1. gaseous FeCpEt(CO)2⁺, doublet, cation of: dicarbonyl(cyclopentadienyl)(ethyl)iron: ωB97X-D3(BJ) Fe Hirshfeld charge 0.16 e, Hirshfeld fragment charge of Cp 0.41 e, net Hirshfeld charge on the Et ligand 0.08 e, min. signed Hirshfeld charge on one CO ligand 0.15 e, most positive Hirshfeld fragment charge of any coordinated CO 0.19 e, Hirshfeld spin on Fe 0.96
2. reaction ScCp2Cl* + H* → ScCpCl* + CpH* on Al/Sc-terminated Al3Sc(111) precovered with 10.3 H per nm², 2.03 nm² surface supercell: RPBE//rev-vdW-DF2 (remark: only an estimate, as no saddle converged) E_act vs. separately adsorbed reactants 1.90 eV
3. a-InGaZnO (In:Ga:Zn = 3:2:1), metal with a share of the trapped electrons at an O vacancy (charge 0): r²SCAN (remark: such values missed their lab check; a learned potential made the glass) mean abs(C_Q) of ⁶⁷Zn for 5 sites with Zn as that atom 20.4 MHz, min abs(C_Q) of ⁶⁷Zn over 5 sites where the atom is Zn 10.9 MHz, maximum magnitude of the ⁶⁷Zn quadrupolar coupling constant C_Q over 5 sites where that atom is Zn 27.1 MHz, site-to-site variation in the absolute ⁶⁷Zn quadrupole coupling constant C_Q (1σ, 5 zinc sites) 6.1 MHz
4. beta-silicon nitride (space group P6_3/m), (Mg_Si + Si_N) complex, charge -2, spin 1/2, on the N site with 3 Si at a mean 1.74 Å, about Cs symmetry, nucleus: Si with 4 N at 1.69 to 1.74 Å, 4.14 Å from the atom with the most spin, mean of 2 alike: DD-PBE0 on HSE06 geometries (remark: the isotropic part lacks core polarization) isotropic HFCC of ²⁹Si -22.6 MHz, anisotropic ²⁹Si hyperfine constant b (A∥ = a + 2b) -1.78 MHz